Task: estimate the rev-vdW-DF2 result for C2H2 adsorbed on Al/Cu-terminated θ-CuAl2(101).
Answer: zero-point energy change on adsorption 0.09 eV, net Bader charge on the adsorbate -1.45 e, work function change on adsorption (one adsorbate per 1.41 nm²) -0.10 eV and highest harmonic wavenumber of the adsorbate 2972 cm-1

Task: estimate the rev-vdW-DF2 result for AlBrI2 adsorbed on Al-terminated D023-ZrAl3(110) (remark: some starts fell apart, so it may be short-lived).
Answer: zero-point energy change on adsorption 0 eV, net Bader charge on the adsorbate -1.23 e, work function change on adsorption (one adsorbate per 1.47 nm²) 0.26 eV and highest harmonic wavenumber of the adsorbate 298 cm-1

Q: What does rev-vdW-DF2 give for SiI<sub>3</sub>N(CH<sub>3</sub>)<sub>2</sub> adsorbed on the Si-terminated HfSi(210) surface (b < c < a) (remark: an adsorbate has partly split; some starts fell apart, so it may be short-lived)?
A: The zero-point energy change on adsorption is -0.02 eV, the net Bader charge on the adsorbate is -0.89 e, the work function change on adsorption (one adsorbate per 1.07 nm²) is -0.42 eV and the highest harmonic wavenumber of the adsorbate is 3022 cm-1.

Task: estimate the rev-vdW-DF2 result for Hf/N-terminated HfN(100) with adsorbed HfF<sub>4</sub>.
Answer: zero-point energy change on adsorption 0.02 eV, net Bader charge on the adsorbate -0.91 e, work function change on adsorption (one adsorbate per 1.03 nm²) 1.08 eV and highest harmonic wavenumber of the adsorbate 610 cm-1

Task: estimate the rev-vdW-DF2 result for surface-bound AlH<sub>2</sub>Cl on aluminum-terminated Ni<sub>2</sub>Al<sub>3</sub>(10-11).
Answer: zero-point energy change on adsorption 0.04 eV, net Bader charge on the adsorbate -1.23 e, work function change on adsorption (one adsorbate per 1.21 nm²) 0.44 eV and highest harmonic wavenumber of the adsorbate 1851 cm-1

Q: What does rev-vdW-DF2 give for Rh(100) with adsorbed CH<sub>4</sub>?
A: The zero-point energy change on adsorption is 0 eV, the net Bader charge on the adsorbate is -0.01 e, the work function change on adsorption (one adsorbate per 1.16 nm²) is -0.18 eV and the highest harmonic wavenumber of the adsorbate is 3061 cm-1.

Q: What does rev-vdW-DF2 give for the SiH<sub>2</sub>Br<sub>2</sub>–MoSi<sub>2</sub>(110) adsorption system (tetragonal substrate, molybdenum/silicon surface termination) (remark: some starts fell apart, so it may be short-lived)?
A: The zero-point energy change on adsorption is -0.06 eV, the net Bader charge on the adsorbate is -0.69 e and the work function change on adsorption (one adsorbate per 1.25 nm²) is 0.20 eV.

Q: What does rev-vdW-DF2 give for the adsorbed Ta(CH<sub>3</sub>O)<sub>5</sub> species on the N-terminated (10-11) facet of ε-phase TaN (remark: some starts fell apart, so it may be short-lived)?
A: The zero-point energy change on adsorption is 0.06 eV, the net Bader charge on the adsorbate is -0.69 e, the work function change on adsorption (one adsorbate per 1.96 nm²) is -0.48 eV and the highest harmonic wavenumber of the adsorbate is 3053 cm-1.

Task: estimate the rev-vdW-DF2 result for Al(EtCp)Cl2 adsorbed on Al/Ru-terminated RuAl(110) (remark: an adsorbate's ring lies on the surface, and has nearly left its metal).
Answer: zero-point energy change on adsorption -0.08 eV, net Bader charge on the adsorbate -0.52 e, work function change on adsorption (one adsorbate per 1.77 nm²) -0.37 eV and highest harmonic wavenumber of the adsorbate 3076 cm-1

Q: What does rev-vdW-DF2 give for cyclo[CH2CH2CH2CH2CH2CH2] adsorbed on Si-terminated C49-TiSi2(021) (axes a < c < b)?
A: The zero-point energy change on adsorption is 0 eV, the net Bader charge on the adsorbate is -0.06 e, the work function change on adsorption (one adsorbate per 1.36 nm²) is -0.12 eV and the highest harmonic wavenumber of the adsorbate is 2956 cm-1.

Task: estimate the rev-vdW-DF2 result for Ir(C<sub>2</sub>H<sub>4</sub>)<sub>2</sub>(acac) adsorbed on the Ir(100) surface (acac: acetylacetonate).
Answer: zero-point energy change on adsorption -0.1 eV, net Bader charge on the adsorbate -0.28 e, work function change on adsorption (one adsorbate per 1.86 nm²) -1.06 eV and highest harmonic wavenumber of the adsorbate 3122 cm-1

Q: What does rev-vdW-DF2 give for Si/Ti-terminated Ti<sub>5</sub>Si<sub>3</sub>(0001) with adsorbed TiCl<sub>4</sub> (remark: the program warned about an electronic state)?
A: The zero-point energy change on adsorption is 0.02 eV, the net Bader charge on the adsorbate is -0.75 e, the work function change on adsorption (one adsorbate per 1.44 nm²) is 0.66 eV and the highest harmonic wavenumber of the adsorbate is 377 cm-1.

Task: estimate the rev-vdW-DF2 result for Si2H6 adsorbed on Ni/Si-terminated NiSi(010) (axes b < a < c) (remark: an adsorbate has partly split).
Answer: zero-point energy change on adsorption 0.03 eV, net Bader charge on the adsorbate 0.13 e and work function change on adsorption (one adsorbate per 1.16 nm²) -0.14 eV